{"formula": "orthorhombic Sr₅VN₅", "sg": "Pbcm", "xc": "DFT-r2SCAN", "energy above hull [meV/atom]": 0.0, "cohesive energy [eV/atom]": 4.50, "density [g/cm³]": 4.66}
{"formula": "AgNpI6", "sg": "C2/m", "xc": "r2SCAN+rVV10", "sizes of spin moments (with spin-orbit coupling, Ag) [μB]": 0.14, "sizes of spin moments (with spin-orbit coupling, Np) [μB]": 2.95}
{"formula": "CuTeSe2", "sg": "Cm", "xc": "r2SCAN+rVV10", "electrons per atom (filled shells, Cu 3d)": 9.7, "band centre from the Fermi level (filled shells, Cu 3d) [eV]": -2.34, "electrons per atom (filled shells, Te 5s)": 1.9, "band centre from the Fermi level (filled shells, Te 5s) [eV]": -11.54, "electrons per atom (filled shells, Te 5p)": 3.7, "band centre from the Fermi level (filled shells, Te 5p) [eV]": -3.52}
{"formula": "tetragonal MnPt₅As", "sg": "P4/mmm", "xc": "DFT-r2SCAN", "mean Bader basin volume (Mn) [Å³]": 9.7, "mean Bader basin volume (Pt) [Å³]": 17.6, "mean Bader basin volume (As) [Å³]": 12.8}
{"formula": "monoclinic Na₂ZnSnO₄", "sg": "P2/m", "xc": "r2SCAN shifted to the HSE06 gap", "refractive index at long wavelengths": 1.82, "electronic permittivity": 3.30, "refractive index at 589 nm": 1.85, "birefringence at long wavelengths": 0.076, "birefringence at 589 nm": 0.083, "Abbe number": 36}
{"formula": "tetragonal Cs₂RbCd₂Br₇", "sg": "I4/mmm", "xc": "r2SCAN+rVV10", "distance to the next valence band [eV]": 0.00}
{"formula": "orthorhombic SrMnF₄", "sg": "Cmc2₁", "xc": "DFT-HSE06", "sizes of the largest moments within atomic spheres (Mn) [μB]": 4.20}
{"formula": "C9H13EuN4O9", "sg": "P-1", "xc": "r2SCAN+rVV10", "elastic constant (C11) [GPa]": 39.3, "elastic constant (C12) [GPa]": 27.0, "elastic constant (C13) [GPa]": 25.3, "elastic constant (C22) [GPa]": 79.1, "elastic constant (C23) [GPa]": 21.1, "elastic constant (C33) [GPa]": 70.1}
{"formula": "monoclinic K₂TbDySe₄", "sg": "P2/m", "xc": "r2SCAN+rVV10", "nearest neighbours (Dy–Se) [Å]": 2.87, "nearest neighbours (Tb–Se) [Å]": 2.88, "nearest neighbours (K–Se) [Å]": 3.26}
{"formula": "tetragonal La₂Ag₃Zn₄In", "sg": "P-4m2", "xc": "DFT-r2SCAN", "interband ε2 (0.5 eV)": 115, "interband ε2 (0.75 eV)": 52, "interband ε2 (1 eV)": 35, "interband ε2 (1.25 eV)": 21, "interband ε2 (1.5 eV)": 15, "interband ε2 (2 eV)": 13}
{"formula": "hexagonal BaLuGe₄N₇", "sg": "P6₃mc", "xc": "DFT-r2SCAN", "volume [Å³ per atom]": 13.2}
{"formula": "monoclinic Rb₃La₂ErSe₆", "sg": "C2/m", "xc": "r2SCAN+rVV10", "volume [Å³ per atom]": 32.2}
{"formula": "orthorhombic Cu₃O₂(AsO₄)", "sg": "Cmc2₁", "xc": "DFT-r2SCAN", "nearest neighbours (As–O) [Å]": 1.68, "nearest neighbours (Cu–O) [Å]": 1.82}
{"formula": "Zr2Ga", "sg": "P63/mmc", "xc": "DFT-r2SCAN", "mean Bader charge (Zr) [e]": 0.79, "mean Bader charge (Ga) [e]": -1.58}
{"formula": "tetragonal Pd₅GaTe", "sg": "P4/mmm", "xc": "DFT-r2SCAN", "formation energy [eV per atom]": -0.42}
{"formula": "tetragonal Tb₂FeGa₈", "sg": "P4/mmm", "xc": "DFT-r2SCAN", "electrons per atom (filled shells, Tb 5d)": 2.6, "band centre from the Fermi level (filled shells, Tb 5d) [eV]": -2.84, "electrons per atom (filled shells, Fe 3d)": 6.9, "band centre from the Fermi level (filled shells, Fe 3d) [eV]": -2.33, "electrons per atom (filled shells, Ga 4s)": 1.1, "band centre from the Fermi level (filled shells, Ga 4s) [eV]": -6.36}
{"formula": "tetragonal Ba₃O(CO₄)", "sg": "I4/mcm", "xc": "DFT-r2SCAN", "formation energy [eV per atom]": -2.53}
{"formula": "K3Na2SnP3", "sg": "Cmce", "xc": "r2SCAN+rVV10", "electron mass (along a) [m_e]": 0.24, "electron mass (along c) [m_e]": 0.27, "electron mass (along b) [m_e]": 0.27}
{"formula": "orthorhombic EuRuB₄", "sg": "Pbam", "xc": "DFT-r2SCAN", "magnetisation [T]": 1.16, "spin polarisation at Fermi level [%]": 62}
{"formula": "triclinic FeAuBr₃Cl", "sg": "P1", "xc": "DFT-HSE06", "sizes of the largest moments within atomic spheres (Fe) [μB]": 3.85, "sizes of the largest moments within atomic spheres (Cl) [μB]": 0.17, "sizes of the largest moments within atomic spheres (Br) [μB]": 0.16}
{"formula": "orthorhombic RbCuO₂", "sg": "Cmcm", "xc": "r2SCAN shifted to the HSE06 gap", "refractive index at 589 nm (along a)": 1.55, "refractive index at 589 nm (along b)": 1.94, "refractive index at 589 nm (along c)": 2.22}
{"formula": "trigonal CaHfCl₆", "sg": "P-31c", "xc": "r2SCAN+rVV10", "volume [Å³ per atom]": 28.1}
{"formula": "cubic Sr₂CrTaO₆", "sg": "Fm-3m", "xc": "r2SCAN+U", "Curie Weiss temperature [K]": -150}
{"formula": "Zn4InGaO7", "sg": "P63/mmc", "xc": "r2SCAN with spin–orbit coupling", "valence spin splitting [meV]": 0.00, "valence spin splitting coefficient α [eV Å]": 0.00, "conduction spin splitting [meV]": 0.00, "conduction spin splitting coefficient α [eV Å]": 0.00}
{"formula": "monoclinic BaGa₂I₄", "sg": "C2/m", "xc": "r2SCAN+rVV10", "electron density of states mass [m_e]": 0.54, "effective density of conduction states at 300 K [per cm³]": 9.9e+18, "distance to the next conduction band [eV]": 0.47, "hole mass [m_e]": 1.6, "hole density of states mass [m_e]": 5.5, "effective density of valence states at 300 K [per cm³]": 3.3e+20}
{"formula": "tetragonal La₃VN₅", "sg": "I4/mcm", "xc": "DFT-r2SCAN", "electrons per atom (filled shells, La 5d)": 1.4, "band centre from the Fermi level (filled shells, La 5d) [eV]": -2.14, "electrons per atom (filled shells, La 4f)": 0.2, "band centre from the Fermi level (filled shells, La 4f) [eV]": -1.28, "electrons per atom (filled shells, V 3d)": 3.2, "band centre from the Fermi level (filled shells, V 3d) [eV]": -2.64}
{"formula": "ScMn6Ge6", "sg": "P6/mmm", "xc": "DFT-r2SCAN", "states at the Fermi level per eV per atom of its element (Sc 3d)": 0.29, "states at the Fermi level per eV per atom of its element (Mn 3d)": 0.34, "states at the Fermi level per eV per atom of its element (Ge 4s)": 0.007, "states at the Fermi level per eV per atom of its element (Ge 4p)": 0.088}
{"formula": "monoclinic NaSr₂NpO₆", "sg": "P2₁/c", "xc": "r2SCAN shifted to the HSE06 gap with spin–orbit coupling", "refractive index at long wavelengths": 1.95, "electronic permittivity": 3.79, "refractive index at 589 nm": 2.01, "birefringence at long wavelengths": 0.020, "birefringence at 589 nm": 0.023, "Abbe number": 19}
{"formula": "BaInSb", "sg": "Cm", "xc": "r2SCAN+rVV10 shifted to the HSE06 gap", "calculated onset above band gap [eV]": 0.41, "onset of direct absorption at 10 per μm [eV]": 1.09, "direct absorption at 589 nm [per μm]": 47, "efficiency of an ideal solar cell 0.5 μm thick by direct absorption [%]": 12.5}
{"formula": "tetragonal ZnO", "sg": "I4/m", "xc": "DFT-r2SCAN", "nearest neighbours (Zn–O) [Å]": 1.90}
{"formula": "cubic V₄Fe₂N", "sg": "Fd-3m", "xc": "DFT-r2SCAN", "shear modulus [GPa]": 130, "Young's modulus [GPa]": 321, "Poisson ratio": 0.23, "density [g/cm³]": 6.82, "hydrostatic bulk modulus [GPa]": 199, "universal anisotropy index": 0.03}
{"formula": "tetragonal Y₅ZnTe₄", "sg": "I4/m", "xc": "r2SCAN+rVV10", "elastic constant (C11) [GPa]": 128, "elastic constant (C12) [GPa]": 33.5, "elastic constant (C13) [GPa]": 17.0, "elastic constant (C33) [GPa]": 166, "elastic constant (C44) [GPa]": 24.0, "elastic constant (C66) [GPa]": 35.2}